First-principles data

## digenite (Cu9S5)
DFT (r2SCAN) results
nearest neighbours (Cu–S): 2.24 Å
nearest neighbours (Cu–Cu): 2.63 Å

## MgIrGe (space group P-62m)
DFT (r2SCAN) results
nearest neighbours (Ir–Ge): 2.50 Å
nearest neighbours (Mg–Ge): 2.71 Å

## Hf2MoNi (space group Fm-3m)
DFT (r2SCAN) results
nearest neighbours (Hf–Mo): 2.80 Å
nearest neighbours (Hf–Ni): 2.80 Å

## ZnLaAsN (space group #160)
DFT (r2SCAN) results
nearest neighbours (Zn–N): 1.91 Å
nearest neighbours (La–N): 2.38 Å
nearest neighbours (Zn–As): 2.53 Å

## Hf6FeAl2 (space group P-62m)
DFT (r2SCAN) results
nearest neighbours (Hf–Fe): 2.57 Å
nearest neighbours (Hf–Al): 2.92 Å

## CoCsAsCl6 (space group #5)
r2SCAN+U+rVV10 results
nearest neighbours (Co–Cl): 2.45 Å
nearest neighbours (As–Cl): 2.50 Å
nearest neighbours (Cs–Cl): 3.41 Å

## Zn3Pd2Mg (space group #15)
DFT (r2SCAN) results
nearest neighbours (Zn–Zn): 2.52 Å
nearest neighbours (Pd–Zn): 2.62 Å
nearest neighbours (Mg–Zn): 2.65 Å

## TaNb6Co6 (space group R-3m)
DFT (r2SCAN) results
nearest neighbours (Co–Co): 2.42 Å
nearest neighbours (Ta–Co): 2.51 Å
nearest neighbours (Nb–Nb): 2.58 Å
nearest neighbours (Nb–Co): 2.68 Å